Calculated properties

Compound & Space group & System & Method & Remark & Result \\
\hline
HfTe4 & P4/mcc & - & DFT (LDA) & - & calculated bandgap 0.0 eV \\
MgLa3O & Pm-3m & neutral Mg-on-La antisite, 40-atom cell & HSE12 & - & density of states within about 0.4 eV of the Fermi energy 0.618 states/eV per atom \\
Cu2AgCl4 & P-42m & - & DFT-HSE06 & doubtful: the run may have ended in a false, metastable or unconverged electronic or spin state & density of states within about 0.4 eV of the Fermi energy 0.233 states/eV per atom; degree of spin polarisation around E_F -99.85 %; maximum site-projected spin moment 0.354 Bohr magnetons \\
diplatinum silicide & P31m & iridium dopant on a platinum site (Ir(Pt)) (11-fold site), on 1 of 18 sublattice sites & rev-vdW-DF2 & doubtful: it includes the strain energy of another functional's geometry & energy of substitution 0.6 eV \\
InAu5Mn & P4/mmm & - & DFT-HSE06 & - & density of states within about 0.4 eV of the Fermi energy 0.305 states/eV per atom; degree of spin polarisation around E_F -6.99 %; maximum site-projected spin moment 4.609 Bohr magnetons \\
chalcopyrite silver aluminum sulfide & I-42d & hafnium dopant on a silver site (Hf(Ag)), on 1 of 8 sublattice sites & SevenNet-0 (machine-learned potential) & - & energy of substitution -0.7 eV \\
Fe3B4 & Immm & carbon dopant on a boron site (C(B)) (9-fold site), on 1 of 20 sublattice sites & r2SCAN+rVV10 & - & density of states within about 0.4 eV of the Fermi energy 0.443 states/eV per atom; degree of spin polarisation around E_F -31.75 %; total spin magnetic moment of the cell 26.33 Bohr magnetons; maximum site-projected spin moment 2.129 Bohr magnetons \\
Ga2Si2O7 & C2/m & zinc dopant on a gallium site (Zn(Ga)), on 1 of 8 sublattice sites & r2SCAN+rVV10 & - & total spin magnetic moment of the cell 1 Bohr magnetons; maximum site-projected spin moment 0.090 Bohr magnetons \\